Computed values

When Si substituting for Hf in monoclinic HfO$_{2}$ in P2$_{1}$/c (charge 0, C1 symmetry, local vibrational mode: the highest of 2, mainly a stretch of O-Si) is calculated with DFT (r2SCAN), the fraction of the mode's kinetic energy on one O atom 1.64 Å from the defect Si atom is 0.74, the KE(defect Si)/KE(mode) is 0.17 and the fraction of the mode's kinetic energy on one O atom 1.72 Å from the defect Si atom is 0.04.
We ran harmonic transition-state theory on optB88-vdW//rev-vdW-DF2 on the reaction Mo((CH3)3CN)2(C2H5)Cl* → Mo((CH3)3CN)2Cl* + C2H5* on Mo(110) (remark: the same calculation in rev-vdW-DF2 missed its lab check on barriers; an earlier saddle may be higher) and found that its log10 of the reverse rate coefficient in s⁻¹ per surface site at 300 °C, for unit coverages of the reacting species is 7.7.
We ran DD-PBE0 on HSE06 geometries on a vacancy of Ga in wurtzite GaN in P63mc (charge 0, spin 3/2, about C3v symmetry, nucleus: Ga with 4 N at 1.94 to 1.95 Å, 4.41 Å from the atom with the most spin, mean of 6 alike) (remark: the isotropic part lacks core polarization) and found that its gallium-69 contact hyperfine constant is -2.49 MHz and its ⁶⁹Ga anisotropic hyperfine parameter b (A∥ = a + 2b) is 0.22 MHz.
When an ordered monolayer of the phosphonic acid C8H19O3P (R-PO(OH)2 → RPO3H* + H*, R = octyl, H* on a surface anion) on bare rutile TiO2(110) (3.49 molecules per nm², 2 per cell) is calculated with BEEF-vdW on rev-vdW-DF2 geometries (remark: not checked against measurements; sensitive to the slab's thickness; protons moved, so the layer isn't quite the equation's product), the energy of reaction per attached molecule starting from the unfunctionalised substrate and the gas (negative if downhill) is -2.21 eV.